PtTe2Se2 [C2/m, monoclinic] by r2SCAN+rVV10 => mean interband ε″ (800–2500 nm) 15
CoPt3 [Pmmm, orthorhombic] by r2SCAN meta-GGA => mean interband ε″ (800–2500 nm) 63
V5Fe4Co [P4/mmm] by r2SCAN meta-GGA => mean interband ε″ (800–2500 nm) 43
MgIrZnSi [P-3m1] by r2SCAN meta-GGA => mean interband ε″ (800–2500 nm) 11